First-principles data

MACE-MPA-0 (machine-learned potential) gives Au3Na5O4 (space group I4/mmm, no. 139) a volume of 16.6 Å³ per atom.